With r²SCAN, we obtain for Sc3HfC2Sb2 in No. 156 a formation energy from the elements of -0.90 eV/atom.
Calculations on LaUAs2 in No. 123 with SevenNet-0 (machine-learned potential) yield a formation energy from the elements of -1.12 eV/atom.
Calculations on ordered RbI1.75Cl0.25 in No. 38 with HSE06 yield a formation energy from the elements of -1.20 eV/atom.
Calculations on BeGeSb2 in No. 122 with r²SCAN yield a formation energy from the elements of 0.00 eV/atom.
Calculations on Rb2Au2SeTe in No. 38 with GGA-PBEsol yield a formation energy from the elements of -0.63 eV/atom.
With r²SCAN, we obtain for Ca3Ni2Ga4 in No. 12 a formation energy from the elements of -0.48 eV/atom.
Calculations on Mn3Fe4 in No. 12 with SevenNet-l3i5 (machine-learned potential) yield a formation energy from the elements of 0.02 eV/atom.
With SOGGA, we obtain for YMn2PN in No. 63 (remark: doubtful: it includes the strain energy of another functional's geometry) a formation energy from the elements of -1.06 eV/atom.